With GGA-PBEsol, we obtain for Mo5Nb2 in C2/m a lowest optical phonon at the zone centre (negative if imaginary) of 133.3 cm⁻¹.

Calculations on ordered Mg0.4Zn0.6S0.8Se0.2 in I-4m2 with PBE0 yield a calculated band gap of 4.24 eV.

With MACE-MPA-0 (machine-learned potential), we obtain for V5MnCo4 in P4/mmm (remark: doubtful: it relaxed to a cell whose proportions differ from the given one's by over 8%; without LO-TO splitting) a highest zone-center phonon frequency of 256 cm-1.

Calculations on Br6Li2Sn in P-31m with r2SCAN+D3(BJ) yield a shear modulus (Hill average) of 8.22 GPa, a Young's modulus (Hill average) of 20.85 GPa, an elastic constant C11 of 43.09 GPa, an elastic constant C12 of 11.85 GPa and an elastic constant C13 of 3.62 GPa.